formula & space group & system & method & workfunction [eV] \\
\hline
ThRu$_{4}$Sb$_{2}$As$_{10}$ (100) surface & C2/m, #12 & - & r2SCAN meta-GGA & 4.70 \\
HoScHg & Pnma & (210) surface & r2SCAN meta-GGA & 3.68 \\
ordered ScGa$_{0.5}$Al$_{2.5}$ (111) surface & P4/mmm, #123 & - & r2SCAN meta-GGA & 4.02 \\
TiTaRe$_{2}$ (11$\bar{2}$3) surface & R$\bar{3}$m, #166 & - & DFT (PBEsol) & 4.30 \\
Li$_{4}$CuAgSb$_{2}$ (100) surface & Pmma, #51 & - & r2SCAN+rVV10 & 2.21 \\
Ta$_{3}$N (0001) surface & R$\bar{3}$c, #167 & - & r2SCAN meta-GGA & 4.80 \\
ScTi2Ru3 & P-3m1 & (10-14) surface & r2SCAN meta-GGA & 3.72 \\
Hf$_{2}$Zr$_{2}$CuAu (103) surface & P4/mmm, #123 & - & r2SCAN meta-GGA & 3.99 \\
Sc$_{4}$ZrAu$_{5}$ (11$\bar{2}$) surface & C2/m, #12 & - & r2SCAN meta-GGA & 3.71 \\
InSnBi (11$\bar{2}$0) surface & P6$_{3}$/mmc, #194 & - & r2SCAN+rVV10 & 4.00 \\
Sr$_{3}$Ge$_{2}$N$_{2}$ (10$\bar{1}$) surface & P2$_{1}$/m, #11 & - & r2SCAN+rVV10 & 3.09 \\
Nd$_{4}$TaN$_{5}$ (101) surface & C2/m, #12 & - & r2SCAN meta-GGA & 2.00 \\